Relaxed structures from a DFT study of gaseous Zr(NMe2)3(SMe); name: tris(dimethylamido)(methanethiolato)zirconium

They can include metastable forms and fragments. An ion may have rearranged or come apart. Learned potentials proposed many of the starting structures.

The neutral form of Zr(NMe2)3(SMe) (7 C, 21 H, 3 N, 1 S and 1 Zr atoms, singlet), relaxed in ωB97X-D3(BJ):
33
pbc="F F F"
Zr -0.327 -0.099 -0.006
C 0.459 2.269 1.505
N -0.036 1.899 0.193
C -0.332 3.03 -0.655
H 0.659 1.367 2.114
H -0.269 2.881 2.071
H 1.41 2.834 1.447
H 0.569 3.646 -0.845
H -0.712 2.687 -1.63
H -1.097 3.694 -0.205
C -2.477 0.175 -1.862
N -1.194 -0.502 -1.782
C -0.888 -1.329 -2.926
H -2.659 0.772 -0.945
H -2.53 0.875 -2.718
H -3.319 -0.538 -1.944
H 0.089 -1.818 -2.789
H -0.84 -0.734 -3.859
H -1.648 -2.12 -3.074
C 1.337 -2.474 0.071
N 1.461 -1.031 0.183
C 2.802 -0.581 0.48
H 0.288 -2.757 -0.139
H 1.624 -2.991 1.008
H 1.959 -2.883 -0.749
H 3.173 -0.997 1.438
H 2.827 0.517 0.552
H 3.52 -0.883 -0.308
C -0.68 -0.975 3.174
S -1.832 -0.982 1.762
H -0.952 -1.792 3.856
H -0.746 -0.027 3.727
H 0.362 -1.133 2.855

The cation of Zr(NMe2)3(SMe) (7 C, 21 H, 3 N, 1 S and 1 Zr atoms, charge +1, doublet), relaxed in ωB97X-D3(BJ):
33
pbc="F F F"
Zr -0.485 -0.388 0.214
C 1.42 2.3 0.315
N 0.09 1.799 0.079
C -0.903 2.806 -0.195
H 2.077 1.506 0.694
H 1.396 3.147 1.023
H 1.833 2.687 -0.637
H -0.514 3.566 -0.895
H -1.822 2.357 -0.595
H -1.153 3.321 0.752
C -2.616 -0.262 -1.658
N -1.236 -0.741 -1.594
C -0.807 -1.408 -2.813
H -2.922 0.196 -0.696
H -2.743 0.502 -2.446
H -3.323 -1.086 -1.852
H 0.219 -1.785 -2.71
H -0.842 -0.718 -3.675
H -1.463 -2.266 -3.039
C 2.105 -1.197 -0.624
N 1.236 -1.333 0.539
C 1.8 -2.145 1.605
H 1.636 -0.545 -1.389
H 2.311 -2.168 -1.106
H 3.07 -0.73 -0.355
H 2.039 -3.159 1.242
H 1.082 -2.245 2.432
H 2.728 -1.696 2.001
C -0.744 -0.042 3.156
S -2.104 -0.367 1.988
H -0.662 -0.866 3.876
H -0.946 0.892 3.696
H 0.245 0.067 2.667

The anion of Zr(NMe2)3(SMe) (7 C, 21 H, 3 N, 1 S and 1 Zr atoms, charge -1, doublet), relaxed in ωB97X-D3(BJ):
33
pbc="F F F"
Zr -0.364 -0.302 0.259
C -0.626 2.749 1.143
N 0.149 1.745 0.46
C 1.206 2.332 -0.323
H -1.432 2.276 1.727
H -1.099 3.48 0.445
H -0.011 3.351 1.853
H 1.945 2.891 0.3
H 1.768 1.549 -0.863
H 0.832 3.055 -1.086
C -3.029 -0.582 -1.561
N -1.598 -0.512 -1.447
C -0.965 -0.374 -2.736
H -3.486 -0.663 -0.561
H -3.468 0.315 -2.061
H -3.369 -1.465 -2.153
H 0.133 -0.305 -2.623
H -1.297 0.535 -3.29
H -1.163 -1.242 -3.408
C 1.197 -2.814 -0.787
N 1.306 -1.528 -0.145
C 2.64 -1.267 0.326
H 0.161 -2.982 -1.13
H 1.468 -3.66 -0.115
H 1.856 -2.899 -1.683
H 3.001 -2.032 1.053
H 2.684 -0.288 0.835
H 3.391 -1.241 -0.499
C -0.283 0.035 3.7
S -1.394 -0.777 2.492
H -0.867 0.421 4.551
H 0.253 0.877 3.235
H 0.459 -0.68 4.091

The neutral form of Zr(NMe2)2(SMe) (5 C, 15 H, 2 N, 1 S and 1 Zr atoms, doublet), relaxed in ωB97X-D3(BJ):
24
pbc="F F F"
Zr -0.393 -0.117 0.488
C -1.482 2.326 1.489
N -0.475 1.902 0.527
C 0.143 3.01 -0.165
H -2.307 2.884 1.006
H -1.053 2.964 2.284
H -1.937 1.451 1.993
H 0.872 2.648 -0.905
H 0.674 3.685 0.535
H -0.608 3.617 -0.706
C 0.739 -2.153 -1.724
N 0.796 -0.95 -0.925
C 1.966 -0.133 -1.191
H -0.179 -2.719 -1.502
H 1.605 -2.817 -1.533
H 0.731 -1.921 -2.807
H 1.987 0.248 -2.232
H 1.987 0.746 -0.518
H 2.908 -0.686 -1.011
C -1.122 -2.9 1.36
S -2.164 -1.419 1.567
H -0.976 -3.384 2.335
H -1.598 -3.611 0.671
H -0.113 -2.673 0.966

The cation of Zr(NMe2)2(SMe) (5 C, 15 H, 2 N, 1 S and 1 Zr atoms, charge +1, singlet), relaxed in ωB97X-D3(BJ):
24
pbc="F F F"
Zr -0.128 -0.165 0.765
C -1.297 2.24 1.606
N -0.408 1.766 0.54
C -0.039 2.801 -0.415
H -2.252 2.611 1.201
H -0.818 3.043 2.192
H -1.546 1.419 2.31
H 0.604 2.385 -1.203
H 0.501 3.622 0.087
H -0.94 3.221 -0.892
C 0.692 -1.989 -1.714
N 0.865 -0.902 -0.761
C 2.055 -0.083 -0.992
H -0.232 -2.542 -1.496
H 1.545 -2.689 -1.67
H 0.62 -1.594 -2.741
H 2.027 0.416 -1.975
H 2.139 0.716 -0.224
H 2.974 -0.689 -0.927
C -1.203 -2.822 1.265
S -2.174 -1.281 1.193
H -1.352 -3.294 2.245
H -1.528 -3.51 0.474
H -0.108 -2.679 1.132

The anion of Zr(NMe2)2(SMe) (5 C, 15 H, 2 N, 1 S and 1 Zr atoms, charge -1, singlet), relaxed in ωB97X-D3(BJ):
24
pbc="F F F"
Zr -0.623 -0.093 0.37
C 0.175 2.847 -0.239
N -0.614 1.96 0.575
C -1.434 2.664 1.528
H 0.897 3.444 0.363
H -0.455 3.567 -0.806
H 0.757 2.279 -0.984
H -2.026 1.953 2.13
H -2.152 3.357 1.033
H -0.828 3.266 2.241
C 0.451 -2.062 -1.719
N 0.757 -0.875 -0.962
C 2.092 -0.387 -1.185
H -0.591 -2.377 -1.533
H 1.116 -2.916 -1.453
H 0.546 -1.902 -2.815
H 2.256 -0.072 -2.242
H 2.299 0.482 -0.538
H 2.866 -1.15 -0.949
C -1.006 -2.884 1.443
S -2.342 -1.646 1.308
H -0.948 -3.279 2.467
H -1.188 -3.716 0.745
H -0.005 -2.461 1.223
